Computed values

Formula	Space group	System	Method	Remark	Result	measured
Ba2Cu2PSbF2	P4mm	-	PBEsol	-	DOS near EF (about ±0.2 eV) 0.346 states/eV per atom	-
GeH3BCl5NSi	P21/m	pressure: 1 GPa	rVV10	-	electron effective mass m* 2.03 m₀	-
Li9Mg2ZnO3	P-3m1	-	MACE-MPA-0 (machine-learned potential)	-	atomic volume 13.3 Å³/atom	-
Ge3Si3C2	Pm	+1.5% (001) biaxial strain	SCAN+rVV10	-	DOS near EF (about ±0.2 eV) 0.127 states/eV per atom	-
W2S3Te	-	freestanding sheet	WC	-	hole effective mass (harmonic mean over directions) 2.929 m₀	-
Cu4CrTe3Se	Cm	-	SOGGA11	-	DOS near EF (about ±0.2 eV) 0.462 states/eV per atom; spin polarisation in the vicinity of the Fermi level 89.93 %; maximum local spin moment 2.439 μ_B	-
Ru5CoAl4	P4/mmm	-	BEEF-vdW	doubtful	atomic volume 13.5 Å³/atom	-
Co2Cu2Ni3	R3m	-	EAM (force field)	-	elastic stiffness c44 59.96 GPa; ν (Hill average) 0.302; polycrystalline longitudinal sound velocity 5.292 km/s; aggregate shear-wave velocity VS 2.817 km/s; Debye temperature from elastic constants 418.5 K	-
krypton	Fm-3m	pressure: 3 GPa	HSE06+D3	-	calculated electronic band gap 8.94 eV	Kr (solid) at ambient pressure: band gap = 11.6 eV (between occupied and unoccupied single-particle bands)
AgAuAl2S4	P2221	at the lattice parameters of AgAuGa2S4	LDA	-	calculated lowest direct bandgap 1.381 eV	-
Nb2WSi3C6	P3m1	-	r2SCAN	-	a 3.185 angstrom; unit-cell edge length c 16.39 angstrom; ρ 6.064 g/cm3; avg. NN distance rNN 1.953 angstrom	-
magnesium silicon nitride	Cm	-	PBEsol	-	atomic volume 10.7 Å³/atom	-
Ca3BeN2O	P4/mmm	-	LAK	-	formation enthalpy -1.71 eV/atom	-
TiMoCo3Pt3	P-4m2	-	EAM (force field)	without LO-TO splitting	maximum zone-center phonon frequency (no LO-TO splitting) 282 cm⁻¹	-
Hg3Be2Te5	R-3m	-	r2SCAN	-	calculated electronic band gap 0.00 eV	-
urea phase IV (CH4N2O)	-	pressure: 1 GPa	HSE06+D3(BJ)	-	electron effective mass m* 1.01 m₀	-